DFT results

Formula	Space group	Case	Theory	Remark	Result
α-cristobalite SiO2(101) with 4.9 single silanols per nm²	-	O atom (in C3H9O3Si; bonded to C and O; accepting an H bond from O) of the adsorbed product of the step O-SiMe3* + O3 → O-SiMe2(CH2-OOOH)* (earlier: SiMe3(NMe2) binds at O-H and loses NMe2 as HNMe2), coverage 0.61 per nm²	r2SCAN ΔSCF on r2SCAN+rVV10 geometries	not checked against measurements; the product may have lower forms	ΔBE(O 1s) vs. O bonded to O in O3(g) -2.23 eV; O 1s XPS shift, initial-state part (ref. O bonded to O in O3 gas) -0.66 eV; final-state contribution to the O 1s core-level shift relative to O bonded to O in gas-phase O3 -1.57 eV
asymmetric Σ3 [1-10] tilt boundary of a (77-8)/(-1-14) bicrystal of bcc W	-	-	PBEsol + Landauer transport	the same calculation in r2SCAN missed its lab check	resistance-area product 1.09 fΩ m²; average electron reflection coefficient, incident from the (77-8) grain 49.9 %; average electron reflection coefficient, incident from the (-1-14) grain 51.2 %; areal Landauer conductance 0.4642 ×10¹⁵ S/m²
SiC	F-43m, cubic	tensile axis ∥ [111], all other σij = 0	DFT-PBEsol	the same calculation in r2SCAN missed its lab check	ideal strength in tension (first peak of the true stress vs. strain curve) 48.1 GPa
AlF2I on Al-terminated Al3Ta(110)	-	-	detailed balance with unit sticking on RPBE//rev-vdW-DF2	the same calculation in rev-vdW-DF2 missed its lab check on binding energies	log10 of the thermal desorption rate constant k_des in s⁻¹ at 200 °C -0.3; log10 of the thermal desorption rate constant k_des in s⁻¹ at 300 °C 2.8; log10 of the thermal desorption rate constant k_des in s⁻¹ at 400 °C 4.9